First-principles data

HISS predicts that tetragonal Ti2NbNi (P4/mmm) (remark: doubtful: it relaxed to a cell whose proportions differ from the given one's by over 8%) has a computed energy gap of 0.00 eV.
r²SCAN gives monoclinic SnHfGe2O7 (C2) an average distance between Ge and its 4 nearest neighbours of 1.754 angstrom.
LDA gives tetragonal Ba2Sr2Ag (P4/mmm) a computed energy gap of 0.00 eV.
HSE06 gives rhombohedral GeSi13 (R3m) a conduction-band effective mass of 0.26 m_e.
LDA (VWN) gives orthorhombic Ta3NbC2N2 (Pmm2) a density of electronic states g(E) within roughly 0.2 eV on either side of the Fermi level of 0.531 states/eV per atom.
r2SCAN+D4 gives rhombohedral CsRb2SbF6 (R3) a conduction-band effective mass of 2.26 m_e.
HSE06 gives MnPd2Pb (Fm-3m) a ΔEf of -0.54 eV/atom.
PBEsol gives cubic Sc4Si3 (I-43d) a highest phonon frequency at q = 0 for the cell used in the calculation of 339.6 cm-1, a Poisson's ratio (Voigt–Reuss–Hill average) of 0.244, a polycrystalline longitudinal sound velocity of 7.107 km/s, a transverse wave speed cT in a polycrystalline solid of 4.135 km/s and a Debye characteristic temperature from elastic data of 512.2 K.
B1WC gives Ga3AlPSb3 (Cm) a computed energy gap of 0.78 eV.
LDA+SOC predicts that monoclinic ordered Sn0.2Ge0.7Si0.1 (Cm) (remark: doubtful: it includes the strain energy of another functional's geometry) has a ΔEf of 0.04 eV/atom.
PBEsol predicts that tetragonal LaLi4Ag2 (I4/mmm) has a volume of 18.5 Å3/atom.
r²SCAN predicts that tetragonal RhCu (P4mm) has a c-axis resistivity scaling figure of merit (ρ0λ) of 11.44 10⁻¹⁶ Ω m².